Simulation summary

Crystal	Case	Functional	Remark	C_Q(⁷¹Ga) [MHz]	Electric-field-gradient (EFG) asymmetry η
amorphous multicomponent oxide with In, Ga and Zn cations in a mole ratio of 1:2:1	Ga atom (bonded to 4 O; 2.81 Å from the defect) at an O vacancy with one H 3.9 Å away (charge -1; as H on metal; the missing O was bonded to 1 In and 2 Ga; the metals nearest to the vacant site are In at 1.4 Å, Ga at 1.7 Å, Zn at 2.2 Å, Ga at 2.8 Å and Zn at 3.6 Å)	r²SCAN	such values missed their lab check; a learned potential made the glass; metals trap two of the electrons, and in HSE06 such forms are almost never as stable as charge +1	26.3	0.67